DFT results

interstitial O in amorphous Ga-Zn oxide (Ga:Zn = 2:1) was studied in hybrid DFT (HSE06) (remark: a learned potential made the glass; not checked against measurements; it may sooner change its charge at most sites; a lower hop is often missed), where its standard deviation over sites of the lowest single-hop barrier (charge 0, the O-O bond passes to another pair of O) equals 0.23 eV. Cl interstitial in amorphous Ga2O3 was studied in DD-PBE0 (remark: a learned potential made the glass; not checked against measurements; a lower hop is often missed; one hop doesn't show how mobile it is), where its standard deviation over sites of the lowest single-hop barrier (charge -1, Cl moves to another place) equals 0.63 eV. F_O in amorphous In-Zn oxide (In:Zn = 1:5) was studied in HSE06 (relaxed in HSE06) (remark: a learned potential made the glass; not checked against measurements; a lower hop is often missed; one hop doesn't show how mobile it is; the sites that gave a value needn't be typical), where its standard deviation over sites of the lowest single-hop barrier (charge +1, F moves to another place) equals 0.42 eV. Within HSE06 (relaxed in HSE06), F on O's site in amorphous In-Ga-Zn oxide (In:Ga:Zn = 3:2:1) (remark: a learned potential made the glass; not checked against measurements; a lower hop is often missed; one hop doesn't show how mobile it is) is found to have a standard deviation over sites of the lowest single-hop barrier (charge +1, F moves to another place) of 0.51 eV. low-density amorphous InGaZnO4 (mass density 4.75 g/cm³) containing an O_i defect was studied in hybrid DFT (HSE06) (remark: a learned potential made the glass; not checked against measurements; a lower hop is often missed), where its standard deviation over sites of the lowest single-hop barrier (charge -2, the spare oxide ion moves on) equals 0.26 eV. oxygen interstitial (O_i) in a-In-Ga-Zn-O with In:Ga:Zn = 1:2:1 was studied in DD-PBE0 (remark: a learned potential made the glass; not checked against measurements; it may sooner change its charge at some sites; a lower hop is often missed), where its standard deviation over sites of the lowest single-hop barrier (charge -2, the spare oxide ion moves on) equals 0.34 eV. Within hybrid DFT (HSE06), an H-occupied O vacancy in amorphous Sn-Zn oxide with Sn:Zn = 1:1 (remark: a learned potential made the glass; not checked against measurements; only 4 of 12 sites gave a value) is found to have a standard deviation over sites of the lowest single-hop barrier (charge +1, H moves among the metals) of 0.46 eV. O at an interstitial site in amorphous In-Ga oxide (In:Ga = 1:1 at. ratio) was studied in HSE06 (relaxed in HSE06) (remark: a learned potential made the glass; not checked against measurements; it may sooner change its charge at some sites; a lower hop is often missed), where its standard deviation over sites of the lowest single-hop barrier (charge -2, the spare oxide ion moves on) equals 0.32 eV. Within hybrid DFT (HSE06), O at an interstitial site in amorphous Ga-Zn oxide (Ga:Zn = 1:1 at. ratio) (remark: a learned potential made the glass; not checked against measurements; it may sooner change its charge at most sites; a lower hop is often missed) is found to have a standard deviation over sites of the lowest single-hop barrier (charge 0, the O-O bond passes to another pair of O) of 0.18 eV. O at an interstitial site in amorphous In-Zn oxide (In:Zn = 1:2 at. ratio) was studied in HSE06 (relaxed in HSE06) (remark: a learned potential made the glass; not checked against measurements; it may sooner change its charge at some sites; a lower hop is often missed), where its standard deviation over sites of the lowest single-hop barrier (charge -2, the spare oxide ion moves on) equals 0.35 eV. the F_O defect in a-In-Ga-Zn-O with a cation ratio of In:Ga:Zn = 5:1:3 was studied in HSE06 (relaxed in HSE06) (remark: a learned potential made the glass; not checked against measurements; a lower hop is often missed; one hop doesn't show how mobile it is), where its standard deviation over sites of the lowest single-hop barrier (charge +1, F moves to another place) equals 0.55 eV. Within DFT (r2SCAN), the F_O defect in a-In-Ga-Zn-O with a cation ratio of In:Ga:Zn = 1:3:6 (remark: a learned potential made the glass; not checked against measurements; a lower hop is often missed; one hop doesn't show how mobile it is) is found to have a standard deviation over sites of the lowest single-hop barrier (charge +1, F moves to another place) of 0.50 eV. Within DFT (r2SCAN), an O vacancy holding one H in amorphous In-W oxide (In:W = 5:1) (remark: a learned potential made the glass; not checked against measurements; in r2SCAN it would probably ionise first at some sites) is found to have a standard deviation over sites of the lowest single-hop barrier (charge +1, from H on metal to a hydroxyl) of 0.25 eV and a standard deviation over sites of the lowest single-hop barrier (charge +1, H moves among the metals) of 0.68 eV. Within HISS, H at an interstitial site in amorphous In-Nb oxide (In:Nb = 5:1 at. ratio) (remark: a learned potential made the glass; not checked against measurements; in r2SCAN it would probably ionise first at some sites) is found to have a standard deviation over sites of the lowest single-hop barrier (charge -1, H moves among the metals) of 0.43 eV.